{"formula": "GaTaV2", "sg": "P4/mmm", "xc": "r2SCAN", "wavelength of the reflectance dip [nm]": 440, "minimum reflectance of the dip [%]": 49}
{"formula": "V4Mo3Ir", "sg": "P4/mmm", "xc": "r2SCAN", "11 component of the elastic stiffness tensor in Voigt notation [GPa]": 394, "12 component of the elastic stiffness tensor in Voigt notation [GPa]": 216, "13 component of the elastic stiffness tensor in Voigt notation [GPa]": 155, "33 component of the elastic stiffness tensor in Voigt notation [GPa]": 454, "44 component of the elastic stiffness tensor in Voigt notation [GPa]": 84.1, "66 component of the elastic stiffness tensor in Voigt notation [GPa]": 146}